Computed values

Task: estimate the DFT-r2SCAN result for hexagonal AuNb<sub>3</sub>C<sub>2</sub> in #194.
Answer: resistivity–mean free path product along the worst axis 17.5 ×10⁻¹⁶ Ω m²

Task: estimate the DFT-r2SCAN result for rhombohedral Ir<sub>2</sub>RhHf<sub>4</sub> in #166.
Answer: ħω_p 4.21 eV, rms electron group velocity at E<sub>F</sub> 4.71 ×10⁵ m/s, ρ<sub>0λ</sub> product 14.5 ×10⁻¹⁶ Ω m², minimum plasma energy ħω_p 4.10 eV, Drude plasma energy (maximum over directions) 4.42 eV and figure of merit ρλ along the optimal transport axis 12.9 ×10⁻¹⁶ Ω m²

Q: What does DFT-r2SCAN give for orthorhombic WBa<sub>3</sub>N<sub>4</sub> in #31?
A: The m<sub>e</sub>* is 0.96 m₀.

Q: What does DFT-r2SCAN give for rhombohedral Ga<sub>7</sub>Ni<sub>2</sub>La<sub>3</sub> in #166?
A: The Ga 4s orbital occupancy per atom is 1.1, the occupied Ga 4s band center relative to the Fermi level is -6.35 eV, the Ga 4p orbital occupancy per atom is 2.1 and the occupied Ga 4p band center relative to the Fermi level is -3.08 eV.

Q: What does DFT-r2SCAN give for tetragonal IrBaAsF in #129?
A: The unscreened free-carrier plasma energy ħω_p is 3.03 eV, the unscreened plasma energy (minimum over polarisation directions) is 0.26 eV, the lowest plasmon energy is 11.74 eV, the onset of interband transitions is 0.38 eV, the solar absorptivity of the opaque material is 67 % and the luminous transmittance of a 10 nm thick film is 49 %.

Task: estimate the r²SCAN+rVV10 result for monoclinic ReK<sub>3</sub>Cl<sub>7</sub> in #8.
Answer: energy separation to the next valence band of the same spin 0.04 eV

Q: What does DFT-r2SCAN give for Fe2Co3Pt in P-1?
A: The ħω_p is 5.60 eV, the rms electron group velocity at E<sub>F</sub> is 4.82 ×10⁵ m/s, the ρ<sub>0λ</sub> product is 10.8 ×10⁻¹⁶ Ω m², the minimum plasma energy ħω_p is 5.40 eV, the Drude plasma energy (maximum over directions) is 5.84 eV and the figure of merit ρλ along the optimal transport axis is 9.53 ×10⁻¹⁶ Ω m².

Task: estimate the DFT-r2SCAN result for orthorhombic IrMg<sub>4</sub>Ca in #51.
Answer: Ir 5d orbital occupancy per atom 8.9 and occupied Ir 5d band center relative to the Fermi level -2.29 eV